Simulation summary

| crystal | space group | system | functional | remark | result |
|---|---|---|---|---|---|
| BaNi2Ge2 | I4/mmm | (105) surface, no spin | r²SCAN+rVV10 | - | work function 2.95 eV |
| monoclinic GeSi3H2Br2 | Pm | - | r²SCAN+rVV10 | - | density 3.02 g/cm³; energy above competing phases 92 meV/atom; cohesive energy 3.47 eV/atom |
| L12 PtAu3(111) slab | - | - | r2SCAN meta-GGA | - | surface energy 1.07 J/m2 |
| pseudobrookite-type trititanium pentaoxide | - | - | r2SCAN meta-GGA | - | shear modulus 68 GPa; Young's modulus 183 GPa |
| Ca2Sc2O5 | P-3m1 | - | r²SCAN+rVV10 | - | net moment 0.00 μB/atom |
| monoclinic KLiCuPO4 | P21 | - | HSE06 hybrid DFT | - | volume 13.5 Å³/atom |
| rhombohedral Cu4Nb4Mo3Se14 | R-3 | - | r²SCAN+rVV10 | - | shear modulus 42 GPa; Young's modulus 106 GPa |
| W5Ni6Pd7 | Pmmm | neutral Ni vacancy | r2SCAN meta-GGA | - | change of the net moment by a vacancy 0.00 μB |
| Bi2TeO6 | P212121 | - | HSEsol | - | theoretical band gap 3.88 eV |
| triclinic Lu15Ti7WO39(OH) | P1 | - | r²SCANh | - | net moment 0.00 μB/atom |
| IrPt | R-3m | - | r2SCAN meta-GGA | - | density 21.82 g/cm³; energy above competing phases 12 meV/atom; cohesive energy 6.36 eV/atom; states at Fermi level 1.19 per eV per atom |
| Al2AsSCl | Pmm2 | - | HSE06 hybrid DFT | - | theoretical band gap 1.61 eV |
| hexagonal Sc2MgN | P63/mmc | - | r2SCAN meta-GGA | - | bulk modulus 79 GPa |
| hexagonal NaNbTe2 | P63/mmc | - | r2SCAN meta-GGA | - | bulk modulus 50 GPa |
| orthorhombic Al8Mo11ReN24 | Amm2 | - | GGA-PBEsol | - | energy of formation -0.93 eV/atom |
| triclinic SrY3Si4 | P-1 | - | r²SCAN+rVV10 | the magnetic order is undecided | net moment 0.06 μB/atom |